Computed values

CeLaTeI2 (R3m) by PBE+D3(BJ) → formation energy -1.58 eV per atom
HfZrSi<sub>2</sub>O<sub>8</sub> (I-4) by r²SCAN → formation energy -3.37 eV per atom